{"compound": "reconstructed amorphous Al2O3 with OH", "system": "recoil ejection of Al from the surface, momentum imparted along the outward normal to Al lying 3.04 Å below the uppermost atom and held to the surface by 4 Al-O bonds, 1.11 nm² surface cell at 0 K", "method": "r2SCAN molecular dynamics", "remark": "not checked against measurements; it probably comes clear as an ion, and the cost of making it neutral is counted; a learned potential made the glass; from the kinematics of one elastic head-on hit from behind, so not a sputtering threshold", "He ion energy required to give the threshold recoil in a head-on elastic collision [eV]": 45.0, "Ne ion energy required to give the threshold recoil in a head-on elastic collision [eV]": 20.7, "Ar ion energy required to give the threshold recoil in a head-on elastic collision [eV]": 21.0, "Kr ion energy required to give the threshold recoil in a head-on elastic collision [eV]": 27.5, "Xe ion energy required to give the threshold recoil in a head-on elastic collision [eV]": 35.8, "threshold incident electron energy E_th for knock-on ejection [keV]": 207}
{"compound": "Si0.5Ge0.5(100)-2×1:H (one per dimer atom) + O (6.5 per nm²)", "system": "recoil ejection of O from the surface, momentum imparted along the outward normal to O lying 1.21 Å below the uppermost atom and held to the surface by 2 O-Si bonds, 1.22 nm² surface cell at 0 K", "method": "r2SCAN molecular dynamics", "remark": "not checked against measurements; from the kinematics of one elastic head-on hit from behind, so not a sputtering threshold", "He ion energy required to give the threshold recoil in a head-on elastic collision [eV]": 18.3, "Ne ion energy required to give the threshold recoil in a head-on elastic collision [eV]": 11.9, "Ar ion energy required to give the threshold recoil in a head-on elastic collision [eV]": 14.3, "Kr ion energy required to give the threshold recoil in a head-on elastic collision [eV]": 21.7, "Xe ion energy required to give the threshold recoil in a head-on elastic collision [eV]": 30.2, "threshold incident electron energy E_th for knock-on ejection [keV]": 79.2}
{"compound": "OH,H-passivated AlN(10-10) (1 OH per outermost Al, 1 H per outermost N)", "system": "recoil ejection of H from the surface, primary knock-on atom H in the topmost position, 1 H–O bond to the slab, directed along the normal toward vacuum, 0.93 nm² cell, 0 K", "method": "r2SCAN molecular dynamics", "remark": "not checked against measurements; from the kinematics of one elastic head-on hit from behind, so not a sputtering threshold", "He ion energy required to give the threshold recoil in a head-on elastic collision [eV]": 9.73, "Ne ion energy required to give the threshold recoil in a head-on elastic collision [eV]": 34.5, "Ar ion energy required to give the threshold recoil in a head-on elastic collision [eV]": 65.1, "Kr ion energy required to give the threshold recoil in a head-on elastic collision [eV]": 133, "Xe ion energy required to give the threshold recoil in a head-on elastic collision [eV]": 207, "threshold incident electron energy E_th for knock-on ejection [keV]": 2.87}